W₂SSeTe₂ [P3m1], (0001) biaxial strain, ε = -3% by rev-vdW-DF2 → effective mass of electrons 0.48 m_0
O$_6$SrTaYZn [F$\bar{4}$3m] by r²SCAN → effective mass of electrons 0.90 m_0
AgBrSSr [P4/nmm] by r²SCAN → effective mass of electrons 0.35 m_0
ordered AlP$_{0.25}$As$_{0.75}$ [Cm] by GGA-PBEsol (remark: doubtful) → effective mass of electrons 0.34 m_0